Computed values

With rev-vdW-DF2, we obtain for a cluster of 4 Bi atoms on the 2×1-reconstructed Si(100) surface with one H adsorbed on each dimer atom (most stable cluster geometry obtained, surface reaction not included) (remark: the same calculation in r2SCAN+rVV10 missed its lab check) an E_bind per atom, free-atom reference (positive = stable) of 2.36 eV and a fragmentation energy, N → 2 + 2 atoms, both fragments adsorbed of 2.91 eV.